Computed values

DFT (PBE) run on tetragonal ordered CeSn0.5Si0.5O4 (No. 119), (110) plane strained biaxially by +2%, remaining dimensions unchanged finished: lowest optical phonon at the zone centre (negative if imaginary) = 57.90 cm⁻¹